- gas-phase dissociative ionization e⁻ + Te(tBu)Cl → Te(tBu)⁺ + Cl + 2 e⁻: PBE0-D3(BJ)//ωB97X-D3(BJ) (remark: not checked against measurements) thermodynamic threshold (T = 0 K) 10.65 eV